DFT results

Ir3 Si1 Zn2 [P-3m1], (11-20)-oriented surface by r2SCAN -> work function 5.09 eV
barium trisulfide [P-421m] by diffusion Monte Carlo on cohesion (with LDA's fixed nodes) -> atomisation energy per atom calculated with diffusion QMC 3.99 eV/atom
Li2HgSnSe4 [I-42m], (103) surface by r2SCAN -> surface energy γ 0.44 J m⁻²
Mn2FeTaO6 [R3] by HSE06 -> maximum local moment m_max 4.18 Bohr magnetons, magnetization 0.00 T, FM stabilisation energy against the most favourable competing order -63 meV per magnetic atom